r2SCAN+rVV10 predicts that Co on the Fe site in Al1 C1 Cr1 Fe2 (space group P4/mmm) (site fraction 1/12) has a DOS within ~0.4 eV of EF of 0.667 states/eV per atom, a degree of spin polarisation around EF of -45.13 %, a net μ_spin per cell of 31.18 μ_B and a maximum local spin moment of 2.111 μ_B. LDA predicts that Zr4AuGa (space group P4/mcc) has a DOS within ~0.4 eV of EF of 1.235 states/eV per atom.